cubic boron monoarsenide [F-43m], P interstitial defect ($\mathrm{P_{i}}$), ground-state configuration along the migration path; HSE06 (remark: a rival form or path lies close; not checked against measurements); trace of the relaxation volume tensor for q = +1, E$_{F}$ at the VBM 26.5 Å^3; V$_{rel}$ (q = +1, E$_{F}$ = CBM) 25.4 Å^3
rutile GeO2 [P42/mnm], Pt on Ge's site, in its lowest form at each charge; r²SCAN (remark: not checked against measurements); relaxation volume in charge state 0 5.1 Å^3; formation energy sensitivity to equibiaxial tensile strain in the (001) plane for the defect with charge 0, ∂E$_{form}$/∂ε -47 meV/%; strain derivative of the defect formation energy under uniaxial tension along [100], charge state 0 -12 meV/%